[transition-state theory on HSE06-D3(BJ)//r²SCAN+rVV10] amorphous Al2O3 film surface with an areal OH density of 7.2/nm², reaction [C6H4N3]* + MoO2Cl2 → Cl* + [C6H4N3]MoO2Cl at a full inhibitor layer of benzotriazole (bound by benzotriazole + OH* → C6H4N3* + H2O; 3.6 per nm²), less one molecule per cell,, 1.11 nm² cell, gas at 10 Pa (remark: not checked against measurements; from a constrained structure, not a true saddle; one patch of a glass that a learned potential made; the slab has a lower form; with estimated vibrations): log10 of the net rate per site in s⁻¹, ignoring competing reactions (250 °C) = -7.0, log10 of the net rate per site in s⁻¹, ignoring competing reactions (400 °C) = -5.7, log10 of the net rate per site in s⁻¹, ignoring competing reactions (550 °C) = -4.9
[transition-state theory on rev-vdW-DF2//r²SCAN+rVV10] amorphous HfO2 film surface with an areal OH density of 6.7/nm², dimethylbis(methylcyclopentadienyl)hafnium adsorbed on a full inhibitor layer of bis(dimethylamino)dimethylsilane (bound by SiMe2(NMe2)2 + H* → SiC4H12N* + C2H7N; 1.7 per nm²), less one molecule per cell,, 1.19 nm² cell (remark: not checked against measurements; one patch of a glass that a learned potential made; with estimated vibrations): Arrhenius activation energy of molecular desorption (250 °C) = 1.04 eV, log10 of the rate constant of molecular desorption in s⁻¹ (150 °C) = 5.9, log10 of the rate constant of molecular desorption in s⁻¹ (250 °C) = 8.3, log10 of the rate constant of molecular desorption in s⁻¹ (350 °C) = 9.9
[r²SCAN+rVV10] wurtzite GaN with Sc on 41.7% of the cation sites, (0001) film at +1% biaxial strain, one quasi-random Ga28Sc20N48 cell (remark: not checked against measurements): lattice constant a = 3.366 Å, lattice constant c = 5.112 Å
[a collision-limit estimate on r²SCAN-D4//PBE0-D3(BJ) with Lindemann falloff] the gas-phase reaction MoO2I → MoO2 + I (remark: not checked against measurements): log10 of an upper bound on the rate constant in s⁻¹ (300 °C, in 100 Pa of N2) = -15.9
[ωB97M(2)//PBE0-D3(BJ)] gas-phase reaction Ta(NMe2)5 + H2S → Ta(NMe2)4(SH) + HNMe2 (remark: not checked against measurements; the barrier from the reactants' complex may be much higher): activation enthalpy at 298 K (one step, from separated reactants) = 10.4 kJ/mol
[HSE06 on r²SCAN geometries] amorphous In-Ga-Zn oxide (In:Ga:Zn = 2:1:3), O atom (bonded to 1 In and 3 Zn; 3.21 Å from the defect) at an O vacancy (charge 0; the missing O was bonded to 1 In, 1 Ga and 2 Zn; nearest metals Ga at 1.7 Å, In at 1.9 Å, Zn at 2.0 Å, Zn at 2.6 Å and Ga at 2.8 Å) (remark: such values missed their lab check; a learned potential made the glass; it may ionize in a larger cell): quadrupole coupling C_Q of ¹⁷O = -3.38 MHz
[PBEsol] polar Pca2₁ ZrO2 containing Er on 12.5% of cation sites together with compensating O-site vacancies on 3.12% of O sites, stress-free, one quasi-random Zr28Er4O62 cell, single domain, axis 1 the long one and 3 along the polarization as counted from fluorite (remark: not checked against measurements; a more distorted form of the stress-free polar phase is lower): elastic constant C44 = 67 GPa, elastic constant C55 = 66 GPa, elastic constant C66 = 96 GPa
[harmonic transition-state theory on r²SCAN+rVV10//rev-vdW-DF2] decomposition of adsorbed Ru(PF2)(PF3) to adsorbed Ru(PF3) and adsorbed PF2 on the Ru(0001) surface (remark: the same calculation in rev-vdW-DF2 missed its lab check on barriers; a bond is so stretched that an adsorbate may be little more than its pieces; a ligand is bound by another atom than usual): log10 of the backward rate constant in s⁻¹ (300 °C, per site at unit coverages) = 4.3
[binary-encounter-Bethe (BEB) theory on Hartree-Fock orbitals with an ωB97M-V threshold] gaseous SiF2(NEt2), name: (diethylamido)difluorosilicon (remark: not checked against measurements): electron-impact ionization rate coefficient (Maxwellian electrons, kT = 2 eV) = 3.3e-16 m³/s, electron-impact ionization rate coefficient (Maxwellian electrons, kT = 3 eV) = 2.4e-15 m³/s, electron-impact ionization rate coefficient (Maxwellian electrons, kT = 5 eV) = 1.6e-14 m³/s, electron-impact ionization rate coefficient (Maxwellian electrons, kT = 10 eV) = 9.5e-14 m³/s
[PBEsol] rock-salt TaC in Fm-3m, r2SCAN structure: mean Fermi velocity = 9.64 ×10⁵ m/s
[r²SCAN-D4//ωB97X-D3(BJ)] reaction Al(CF3)3(g) + e⁻ → Al(CF3)2(g) + CF3⁺(g) + 2e⁻ (remark: not checked against measurements): thermochemical threshold energy at 0 K = 12.02 eV
[HSE06 on r²SCAN geometries] a-InGaZnO (In:Ga:Zn = 2:1:2), O atom (bonded to 1 In, 1 Ga and 2 Zn at 1.86 to 2.19 Å), defect-free, quenched sample 3 (remark: such values missed their lab check; a learned potential made the glass): quadrupole coupling C_Q of ¹⁷O = 2.82 MHz
[rev-vdW-DF2] an adlayer of CH3O on Al/Ir-terminated IrAl(110), 1.02 nm² cell: work function (5.9 per nm²) = 2.90 eV, mean Bader charge per adsorbate (5.9 per nm²) = -0.81 e
[r²SCAN+rVV10] a shorted capacitor of tetragonal (P4mm) BaTiO3 (001) between SrO-ended SrRuO3(001) electrodes, 21 cation planes thick, ending in TiO2, cubic perovskite SrRuO3 strained to fit the film, abrupt single-domain model, at the interface that the polarization points toward (remark: not checked against measurements): distance from the film's outermost cations to the electrode's first plane = 1.88 Å, buckling of the electrode's first plane = 0.09 Å, Bader charge of the nearer half of the electrode = 0.87 e/nm², mean Bader charge of the film's outermost O = -1.31 e, greatest height of the film's O beyond its outermost cations = -0.06 Å
[ωB97M-V//PBE0-D3(BJ)] gas-phase reaction Ti(nPr)Cl3 → TiHCl3 + propene (remark: not checked against measurements): reaction enthalpy at 298 K = 134.4 kJ/mol, Gibbs energy of reaction at 298 K and 1 bar = 86 kJ/mol, Gibbs energy of reaction at 500 K and 1 bar = 50 kJ/mol, Gibbs energy of reaction at 700 K and 1 bar = 15 kJ/mol
[ωB97X-D3(BJ)] gaseous ZnCl(dmp), name: chloro(3-dimethylaminopropyl)zinc: zero-point energy = 4.639 eV
[PBEsol] 2H-AlN, Li substituting for Al (Li_Al), neutral, 2 unpaired electrons (remark: its small supercell probably lowers the symmetry; rough, as its electronic state depends on the k-points): distance from Li to N (the nearest N) = 1.94 Å, distance from Li to N (the 2nd nearest N) = 2.08 Å, distance from Li to N (the 3rd to 4th nearest N) = 2.09 Å
[r²SCAN+rVV10] Sc adatom on a freestanding 2H-WSe2 monolayer (remark: the same atoms are lower as another defect; not checked against measurements): binding energy of the free neutral atom to the sheet (positive if bound) = 1.59 eV
[r2SCAN] monoclinic Hf0.5Zr0.5O2, space group P21/c, with Ce substituted on 6.25% of the cation sublattice, stress-free, one quasi-random Hf15Zr15Ce2O64 cell (remark: not checked against measurements): energy relative to the polar Pca21 phase = -41.1 meV per formula unit
[ωB97M-V//ωB97X-D3(BJ)] reaction MoOF(g) + e⁻ → MoO(g) + F⁻(g) (remark: not checked against measurements): thermochemical threshold energy at 0 K = 2.68 eV
[r²SCAN+rVV10] methylated amorphous SiO2 as a model for SiOCH, with 2.8 Si–CH3 nm⁻² and 1.4 OH nm⁻², reaction iPrOH → OiPr* + H* (by O-H scission, opening one of the surface's Si-O bonds; iPrOH = isopropanol), 1.45 nm² cell (remark: one patch of a glass that a learned potential made; the slab may have a lower form): H-O distance at the transition state (a bond that the reaction forms) = 1.26 Å, O-Si distance at the transition state (a bond that the reaction forms) = 1.75 Å, O-H distance at the transition state (a bond that the reaction breaks) = 1.15 Å, O-Si distance at the transition state (a bond that the reaction breaks) = 2.01 Å, lower bound on the transition state's imaginary frequency = 850 cm-1
[PBEsol] coherently strained Nb film on clean Ta-terminated θ-TaN(0001) (remark: the same calculation in r2SCAN+rVV10 missed its lab check on wetting; the program warned about an electronic state): binding energy per atom of the first monolayer against free atoms (positive if bound) = 7.90 eV
[r2SCAN] cubic Sc2O3, W substituting for Sc (W_Sc), on the 8a site with 6 O neighbours at a mean 2.12 Å: distance from the W atom to its nearest neighbour, O (charge -1) = 2.12 Å, displacement of the W atom from the lattice site (charge -1) = 0.27 Å
[r2SCAN] N_O in amorphous Ga-Zn oxide (Ga:Zn = 1:5), mean over sites (remark: a learned potential made the glass; not checked against measurements, and a related check on crystals missed; a single hole may be bound too weakly): effective correlation energy U = 0.59 eV